Calculated properties

Formula & Case & Method & Remark & Net Ni growth per cycle (300 °C) [atoms/nm²] & Net Si growth per cycle (300 °C) [atoms/nm²] \\
\hline
thermal ALD of NiSi on Ni/Si-terminated NiSi(010) (axes b < a < c) from Ni(EtCp)2, then SiCl4, then H2 & doses: 10 Pa for 2 s then 100 Pa for 10 s then 100 Pa for 10 s, with 5 s purges & a mean-field microkinetic model on r²SCAN+rVV10//rev-vdW-DF2 (worse than guessing on published processes) & this model missed its lab check; growth from the precursor alone may be false; the model has no sink for the precursor's carbon, so any that stays limits growth; no growth of NiSi, with solid C favoured; that may be false, as this functional puts deposition too far uphill; not yet steady & 0.00 & 0.00 \\